Calculated properties

BiIrTe (P213)
functional: PBE
density: 12.16 g/cm3
energy above the convex hull of competing phases: -60 meV atom⁻¹
cohesive energy: 4.30 eV atom⁻¹
measured: BiIrTe (pyrite-type derivative): density = 12.79 g/cm³ (298 K, X-ray density)

KAg₂PS₄ (I4̄2m)
functional: PBE
density: 3.66 g/cm3
energy above the convex hull of competing phases: -23 meV atom⁻¹
cohesive energy: 3.19 eV atom⁻¹

Li6CuSi2 (P3m1)
functional: PBE
density: 2.19 g/cm3
energy above the convex hull of competing phases: 32 meV atom⁻¹
cohesive energy: 2.71 eV atom⁻¹
DOS at the Fermi level: 0.22 per eV per atom

La₂InS₄Cl (Pbam)
functional: r2SCAN+rVV10
density: 5.15 g/cm3
energy above the convex hull of competing phases: 1 meV atom⁻¹
cohesive energy: 5.14 eV atom⁻¹

CeThO4 (P4/nmm)
functional: r2SCAN
density: 8.60 g/cm3
energy above the convex hull of competing phases: 8 meV atom⁻¹
cohesive energy: 7.49 eV atom⁻¹

ZrPd₂Zn (P6₃/mmc)
functional: r2SCAN
density: 9.04 g/cm3
energy above the convex hull of competing phases: 23 meV atom⁻¹
cohesive energy: 4.51 eV atom⁻¹
DOS at the Fermi level: 0.49 per eV per atom

Ni₂BeSi₂ (P3̄m1)
functional: PBE
density: 5.27 g/cm3
energy above the convex hull of competing phases: -32 meV atom⁻¹
cohesive energy: 4.93 eV atom⁻¹
DOS at the Fermi level: 0.23 per eV per atom

tetragonal GeP (I4mm)
functional: r2SCAN
density: 4.81 g/cm3
energy above the convex hull of competing phases: 102 meV atom⁻¹
cohesive energy: 3.55 eV atom⁻¹
DOS at the Fermi level: 0.20 per eV per atom
measured: density = 4.9 g/cm³ (tetragonal high-pressure phase (distorted NaCl), quenched, X-ray density)

VWFe (I4mm)
functional: r2SCAN
density: 11.84 g/cm3
energy above the convex hull of competing phases: 213 meV atom⁻¹
cohesive energy: 5.67 eV atom⁻¹
DOS at the Fermi level: 0.93 per eV per atom

CsLu₃F₁₀ (P6̄m2)
functional: r2SCAN
density: 5.94 g/cm3
energy above the convex hull of competing phases: 29 meV atom⁻¹
cohesive energy: 5.80 eV atom⁻¹

Ca₂FeTaO₆ (Fm3̄m)
functional: r2SCAN+U
density: 5.65 g/cm3

NaGeIO6 (P312)
functional: r2SCAN
density: 4.72 g/cm3
energy above the convex hull of competing phases: 11 meV atom⁻¹
cohesive energy: 3.71 eV atom⁻¹

Ta₂Ni (Fddd)
functional: PBE
density: 14.78 g/cm3
energy above the convex hull of competing phases: 18 meV atom⁻¹
cohesive energy: 7.24 eV atom⁻¹
DOS at the Fermi level: 1.16 per eV per atom

Sr₂Ni₂O₅ (Amm2)
functional: r2SCAN+U
density: 5.23 g/cm3
energy above the convex hull of competing phases: 162 meV atom⁻¹

KNi₂S₃ (R3̄m)
functional: PBE
density: 3.33 g/cm3
energy above the convex hull of competing phases: 8 meV atom⁻¹
cohesive energy: 3.88 eV atom⁻¹

Cs₂BiCrF₆ (I4/mmm)
functional: r2SCAN+U
density: 5.14 g/cm3
energy above the convex hull of competing phases: 221 meV atom⁻¹